Computed values

r2SCAN+rVV10 run on Sc2H2Br3Cl in P3m1, no. 156 finished: calculated E_gap = 3.0 eV
HSE06 run on BiNi2Sc2Sb in Pm, no. 6 finished: calculated minimum vertical gap between the valence and conduction bands = 0.32 eV, calculated Eg (with SOC) = 0.24 eV, calculated Eg^dir (with SOC) = 0.25 eV
r2SCAN+U run on Co2Ca3Si4O14 in Cm, no. 8 finished: shear modulus = 28.7 GPa, tensile modulus = 76.8 GPa, Poisson's ratio = 0.34, mass per unit volume = 3.09 g/cc, bulk modulus (K) = 75.5 GPa, Ranganathan–Ostoja-Starzewski anisotropy index = 2.3
r2SCAN+U run on Cr2LaCaO6 in Pmn21, no. 31 finished: average volume per atom = 11 Å³ per atom
HSE06 run on C6H8Cl2N4O8 in P21/c, no. 14 finished: calculated minimum vertical gap between the valence and conduction bands = 5.22 eV, calculated Eg (with SOC) = 5.08 eV
r2SCAN+U run on Mn5Ba6O15 in R32, no. 155 finished: number of electrons in occupied 5p states per Ba atom = 5.9, occupied Ba 5p band center relative to the valence band maximum = -11.61 eV, number of electrons in occupied 3d states per Mn atom = 4.9, occupied Mn 3d band center relative to the valence band maximum = -4.04 eV, number of electrons in occupied 2p states per O atom = 5.1, occupied O 2p band center relative to the valence band maximum = -2.98 eV
r2SCAN+rVV10 run on PbSe2 in C2/m, no. 12 finished: effective electron mass in the b direction = 0.17 m₀, electron mass 7° off the [10−1] direction = 0.34 m₀, electron mass 18° off the [101] direction = 0.67 m₀
r2SCAN run on AuPdNiMn in I-4m2, no. 119 finished: maximum ρλ over the transport axes = 13.4 ×10⁻¹⁶ Ω m²